DFT results

[the filling of voids (a learned potential's choice of filling)] orthorhombic SiC (Pmc21, no. 26), element: Cu: copper uptake in atoms per formula unit = 0.050